Simulation summary

DFT (PBEsol) run on FeB [Cmcm], Bi substituting for Fe, 1 in 12 (remark: doubtful: it relaxed to a cell whose proportions differ from the given one's by over 8%) finished: DOS near EF (about ±0.4 eV) = 0.671 states/eV per atom, DOS spin polarization near EF = -24.30 %, net spin magnetisation per cell = 5.58 μB, largest atomic spin magnetic moment = 1.052 μB
r2SCAN meta-GGA run on MgSc2Pd3 [P-3m1] finished: E_form = -0.9 eV per atom
MACE-MPA-0 (machine-learned potential) run on Mo3Co3Al2 [R32], Cu dopant on an Al site, 1 in 8 finished: substitution energy E_sub = 1.2 eV
DFT (PBEsol) run on Ga2Al4N3P3 [P3m1], neutral Ga vacancy (3-fold site), 48-atom cell (remark: doubtful: the moment doesn't fit the electron count, so bands are partly filled on this k-mesh) finished: computed gap between the highest occupied and lowest unoccupied levels = 0.000 eV
TASK run on Ba2SiGeN4 [I-4] finished: median photon energy of the optical transitions = 8.555 eV
HSE06+D3(BJ) run on antimony phosphide [R3m], 2D sheet, 1 layer finished: computed E_gap = 2.4 eV
r2SCAN meta-GGA run on Ti4Rh4AsP3 [P-43m] finished: transverse acoustic velocity vT in polycrystalline form = 3.106 km/s, Debye temperature ΘD from the average sound velocity = 412.6 K
HSE06 hybrid DFT run on SrVP2O8 [C2/m], neutral Sr vacancy, 48-atom cell finished: computed gap between the highest occupied and lowest unoccupied levels = 1.171 eV, net spin magnetisation per cell = 2 μB, largest atomic spin magnetic moment = 0.829 μB
r2SCAN meta-GGA run on tantalum arsenide [I4_1md], Si dopant on an As site, 1 in 18 (remark: doubtful) finished: substitution energy E_sub = 0.7 eV
HSE06+D3(BJ) run on Pt5Se7STe2 [P-1], close pair finished: DOS near EF (about ±0.4 eV) = 0.160 states/eV per atom
r2SCAN meta-GGA run on copper germanium telluride [Cm], C dopant on a Ge site, 1 in 5 finished: DOS near EF (about ±0.4 eV) = 0.248 states/eV per atom
DFT (PBEsol) run on Fe4Ni(10-11) slab [R-3m], 4.2 Å film finished: surface energy = 3.0 J/m²
HISS run on calcium zirconate(010) slab [Cmcm], 10.3 Å film finished: E_vac − E_VBM = 4.4 eV
HSE06 hybrid DFT run on Zr3Se2 [Fmmm] finished: DOS near EF (about ±0.4 eV) = 0.269 states/eV per atom
DFT (PBEsol) run on BaCoS2O8 [R-3], neutral Co vacancy, 48-atom cell finished: net spin magnetisation per cell = 11 μB, largest atomic spin magnetic moment = 2.837 μB
PET-OMAD-S (machine-learned potential) run on Al5As2Sb3 [R3m] finished: E_form = -0.2 eV per atom
HSE06 hybrid DFT run on PdAu3(0001) slab [P6_3/mmc], 9.4 Å film (remark: doubtful) finished: DOS near EF (about ±0.2 eV) = 0.268 states/eV per atom
r2SCAN meta-GGA run on La2PtGa [P2_1/m] finished: shortest nearest-neighbor distance = 2.846 angstrom
HISS run on Pb2STe(001) slab [C2/m], 7.2 Å film finished: computed E_gap = 0.5 eV
DFT (PBEsol) run on VRh2Ga [P4/mmm] (remark: without LO-TO splitting) finished: top zone-centre optical mode = 298 1/cm
DSH run on TiRuFeGe [F-43m] finished: computed maximum gap around the Fermi energy = 1.438 eV, computed gap between the highest occupied and lowest unoccupied levels = 1.438 eV
SevenNet-0 (machine-learned potential) run on Tl2SnF2Br2Cl2 [C2/m] (remark: doubtful: it includes the strain energy of another functional's geometry) finished: formation energy referenced to the C2/m phases of Tl2SnF2Cl4 and Tl2SnF2Br4 = -2.368 meV/atom
DFT (PBEsol) run on Co2Zn2Ga(100) slab [P4/mbm], 8.8 Å film finished: average nearest-neighbor distance ⟨dNN⟩ = 2.335 angstrom, slab thickness between the outermost nuclei = 7.377 angstrom, shortest nearest-neighbor distance = 2.222 angstrom
HSEsol run on La3Fe2Cu2Si4 [Immm], neutral Cu-on-La antisite (15-fold site), 33-atom cell finished: DOS near EF (about ±0.4 eV) = 0.419 states/eV per atom